## CuSiTe [#164]
r²SCAN+rVV10 results
net magnetic moment μ: 0.0 μ_B/atom